First-principles data

Task: estimate the PET-OMat-S (machine-learned potential) result for HfPdAgSn [F4̄3m].
Answer: ΔEf -0.34 eV/atom

Q: What does PBEsol give for La₂Cu [R3̄m]?
A: The ΔEf is 0.10 eV/atom.

Q: What does LDA give for HfTiNbN₃ [I4mm] (remark: doubtful: it includes the strain energy of another functional's geometry)?
A: The ΔEf is -1.92 eV/atom.

Task: estimate the SCAN+rVV10 result for InAlS₂ [I4/mcm] (remark: doubtful: it includes the strain energy of another functional's geometry).
Answer: ΔEf -1.05 eV/atom